Calculated properties

When an O vacancy with extra NH, near the a-HfO2/a-In2O3 interface (2.0 Å deep in a-HfO2, measured from interface 1) is calculated with hybrid DFT (HSE06) (remark: one site in one model; a metastable level; the passivant doesn't stay bonded at the defect; the defect moves or rebonds away from this site; a nearby site is lower; a lower state of another sort isn't counted; includes a wider rearrangement of the stack; this method missed its lab check), the (+6/+5) charge transition level above the VBM of amorphous In2O3 is 1.51 eV.